First-principles data

Crystal; Symmetry; Case; Functional; Remark; Result
H-transfer step from adsorbed MoHF5 to the Mo(110) surface, MoHF5* → MoF5* + H*; -; -; r²SCAN+rVV10//rev-vdW-DF2; this method puts whole depositions too far uphill; reaction energy (each species adsorbed separately) -0.86 eV
transition state of the gas-phase reaction Al(CH3CH(CH3)O)(CH3)2 + Si(OCH3)(OSiH3)3 → Al(OSi(OSiH3)3)(CH3)2 + CH3CH(CH3)OCH3; -; "singlet path; second reactant: a molecular model of a methoxy group; surface modeled: silica"; ωB97X-D3(BJ); -; "magnitude of the imaginary frequency 611 cm-1; total Hirshfeld charge on the first reactant's atoms -0.08 e"
gas-phase reaction ZnCl(OMe) → ZnHCl + HCHO; -; -; CCSD(T)//PBE0-D3(BJ); not checked against measurements; activation enthalpy at 298 K (one step) 153.7 kJ/mol
the gas-phase dissociation ReO3Cl⁺ → ReO2Cl + O⁺; -; -; ωB97M-V//ωB97X-D3(BJ); not checked against measurements; dissociation energy at 0 K 7.51 eV
*CCCCC → *CCC + *C2 on the Al-terminated (110) facet of Al3Ta; -; -; harmonic transition-state theory on RPBE//rev-vdW-DF2; -; "log10 of the forward rate constant in s⁻¹ (200 °C) 1.3; log10 of the forward rate constant in s⁻¹ (300 °C) 3.4; log10 of the forward rate constant in s⁻¹ (400 °C) 4.8; log10 of the backward rate constant in s⁻¹ (300 °C, per site at unit coverages) -5.6"
Ni(Me-amd)2/AlH(CH3)2 thermal ALD process for NiAl on Al/Ni-terminated NiAl(110); -; doses: 10 Pa for 2 s then 100 Pa for 10 s, with 5 s purges, Me-amd: N,N'-dimethylacetamidinate; a mean-field microkinetic model on optB88-vdW//rev-vdW-DF2 (worse than guessing on published processes); "this model missed its lab check; growth from the precursor alone may be false; the precursor already loosens a ligand as it lands; the model has no sink for the precursor's carbon, so any that stays limits growth; saturation is unsure, as dense layers rebuild the surface; unlimited, CVD-like growth from an endless supply of gas, off the film's composition, with solid C favoured"; "net Al growth per cycle (200 °C) 0.16 atoms/nm²; net Ni growth per cycle (200 °C) 22 atoms/nm²; net Al growth per cycle (300 °C) 26 atoms/nm²; net Ni growth per cycle (300 °C) 5100 atoms/nm²; net Al growth per cycle (400 °C) 1600 atoms/nm²; net Ni growth per cycle (400 °C) 48000 atoms/nm²"
Si(111), with one Cl on each top Si atom; -; recoil ejection of SiCl from the surface, kick along the outward normal to the group SiCl as a whole, which has 3 Si-Si bonds to the surface and whose Si lies 2.06 Å below the highest atom, 1.15 nm² cell at 0 K; r²SCAN+rVV10 on r²SCAN geometries; the same calculation in r2SCAN missed its lab check on differences between elements' cohesive energies; frozen-atom removal energy (to take neutral SiCl far away with every atom frozen) 6.44 eV
reaction Ir(EtCp)(cod)(g) + AlH(CH3)2(g) → IrAl(s) + 17/7 cyclo[C(CCH2)CHCHCHCH](g) + 47/7 H2(g); -; cod: 1,5-cyclooctadiene; ωB97M(2) with measured sublimation enthalpies and rev-vdW-DF2's formation energy of the solid; the same calculation in ωB97M-V missed its lab check; reaction enthalpy at 298 K 6.70 eV
hexagonal Zr-Rh-Sn compound ZrRhSn; P-62m; DFT-r2SCAN optimised crystal structure; r²SCAN+SOC + Boltzmann transport with a constant mean free path; "the same calculation in r2SCAN missed its lab check; so anisotropic that a polycrystal's value can lie far from the mean"; "apparent carrier density from the size of the mean Hall coefficient at 295 K 0.267 ×10²² cm⁻³; Hall mobility at 295 K per nm of mean free path 6.67 cm²/(V s)"
W2 adsorbed on CH3-terminated α-cristobalite SiO2(101) (4.9 Si-CH3/nm²); -; no chemical reaction with the support; PBEsol; the same calculation in r2SCAN+rVV10 missed its lab check; energy of the heaped or upright form less the flat-lying form -0.21 eV
bond cleavage in Si2H6* to yield SiH3SiH2* and H* on Ir(111) with an acetylacetonate adlayer of 3.1 ligands nm⁻²; -; 1.61 nm² cell, acac: acetylacetonate; rev-vdW-DF2; "not checked against measurements; it may split as it lands; the layer rearranges into a lower form than its reference; the layer rearranges into a higher form than its reference, and a lower one may exist; the layer has a lower arrangement that the search missed; the search may have missed a lower arrangement of the layer"; reaction energy (each species adsorbed separately) -1.45 eV
MoF6 on clean anatase TiO2(101); -; coverage 0.86 per nm², reacted: split into MoF5 (on O and Ti) and F (on Ti), 1 Mo-F bond opened; HSE06-D3//r²SCAN+rVV10; "not checked against measurements; other products may be lower"; reactive adsorption energy from the gas (negative if exothermic) -2.28 eV
bare copper(111); -; "bis(ethylcyclopentadienyl)ruthenium adsorbed on a full inhibitor layer of 1,3-dimethylimidazol-2-ylidene (bound by IMe → C5H7N2* + ½ H2; 3.4 per nm²), less one molecule per cell,, lateral cell area 1.48 nm², under 10 Pa of gas"; transition-state theory on r²SCAN+rVV10; "not checked against measurements; with estimated vibrations"; log10 of the equilibrium fractional coverage by the intact molecule, ignoring reactions (250 °C) -6.7
reaction of adsorbed cyclo[C(CHCH)CHCHCHCH] with adsorbed O to adsorbed cyclo[C(CHC)CHCHCHCH] and OH on Ru(0001); -; -; harmonic transition-state theory on rev-vdW-DF2; this method missed its lab check on barriers; "log10 of the forward rate constant in s⁻¹ (200 °C, per site at unit coverages) -0.8; log10 of the forward rate constant in s⁻¹ (300 °C, per site at unit coverages) 1.7; log10 of the forward rate constant in s⁻¹ (400 °C, per site at unit coverages) 3.5; log10 of the backward rate constant in s⁻¹ (300 °C, per site at unit coverages) 5.4"
initially clean W(110) after adsorption of 1.2 O atoms per nm²; -; cell area 0.85 nm²; rev-vdW-DF2//r²SCAN+rVV10; r2SCAN+rVV10 missed its lab check on level shifts; "work function 5.02 eV; change in work function from the unmodified surface 0.02 eV"
a free-standing (11-20) film of 6 cation layers cut from α (corundum, R-3c) Al2O3; -; indexed on a 4.8 × 4.8 × 13.0 Å cell, with 4 HF taken up on each face per 36 Å² cell; one-shot HSE06 on r²SCAN+rVV10 orbitals and geometries; not checked against measurements; "surface energy (mean of both faces, relative to the crystal and free HF at 0 K) -1.13 J/m2; energy relative to the bulk α (corundum, R-3c) phase and free HF at 0 K -208.4 meV per cation; energy change from the bare film (per HF taken up, negative if favorable) -1.805 eV"
non-crystalline In–Ga–Zn oxide with [In]:[Ga]:[Zn] = 1:1:4; -; metal atom (of those within 4 Å) whose 1s level changes most at interstitial H (charge +1); HSE06 ΔSCF on r²SCAN geometries; "not checked against measurements; a learned potential made the glass; without the cell's charged background, about 0.2 eV higher per unit of positive charge; most sites include a lasting rearrangement of the glass"; "core-level In 3d binding-energy shift (relative to its element's mean in the defect-free film, mean over 4 sites where that is In) 0.43 eV; core-level In 3d binding-energy shift (relative to its element's mean in the defect-free film, lowest of 4 sites where that is In) 0.11 eV; core-level In 3d binding-energy shift (relative to its element's mean in the defect-free film, highest of 4 sites where that is In) 0.76 eV"
non-crystalline In–Ga–Zn oxide with [In]:[Ga]:[Zn] = 2:1:1; -; O atom (bonded to 3 In at 2.01 to 2.12 Å), defect-free, melt-quenched sample 1; HSE06 on r²SCAN geometries; "such values missed their lab check; a learned potential made the glass"; quadrupole coupling C_Q of ¹⁷O 5.32 MHz
gaseous Hf(NMe2)(OMe); -; name: (dimethylamido)(methoxo)hafnium; binary-encounter-Bethe (BEB) theory on Hartree-Fock orbitals with an ωB97M-V threshold; "not checked against measurements; Hartree-Fock's electronic state may differ from DFT's"; "total electron-impact ionization cross section at 50 eV 16.6 Å²; total electron-impact ionization cross section at 70 eV 17.3 Å²; total electron-impact ionization cross section at 100 eV 16.7 Å²; total electron-impact ionization cross section at 200 eV 13.2 Å²; total electron-impact ionization cross section at 500 eV 7.75 Å²; total electron-impact ionization cross section at 1000 eV 4.70 Å²"
gaseous YO⁺; -; singlet, cation of: yttrium monoxide; ωB97X-D3(BJ); -; "zero-point energy 0.061 eV; harmonic wavenumber 978 cm-1"
amorphous InGaZnO4 quenched at 3 K/ps; -; "O atom (bonded to 1 In, 1 Ga and 1 Zn; 2.75 Å from the defect) at an O vacancy holding two H (charge 0; as two H on metals; the missing O was bonded to 2 In, 1 Ga and 1 Zn; nearest metals Ga at 1.7 Å, Zn at 2.0 Å, In at 2.2 Å, In at 2.6 Å and Zn at 3.3 Å)"; r²SCAN; "such values missed their lab check; a learned potential made the glass"; "quadrupole coupling C_Q of ¹⁷O 5.60 MHz; field-gradient asymmetry η 0.81"
magnesia; -; Li_i defect; r²SCAN with HSE06 band edges + a hydrogenic model with r²SCAN's band mass; "a lower state may be missing; the host's gap may be too narrow"; "transition level above valence band (+1/0) 6.49 eV; transition level below conduction band (+1/0) 0.05 eV"
an extra Ga atom in phosphosilicate glass with one P to eight Si; -; mean over cells' lowest sites; PBEsol on r²SCAN geometries; "not checked against measurements; the glass is a bond-switching model"; "transition level above valence band (+3/+1) 0.43 eV; transition level above valence band (+1/0) 4.31 eV"
4H-silicon carbide; -; Ni_i defect, μ_tot(q = +2) = 2 μB, μ_tot(q = +1) = 1 μB, q = +1 in a metastable atomic configuration; r²SCAN; such values missed their lab check; emission width at 0 K (electron capture at charge +2) 0.30 eV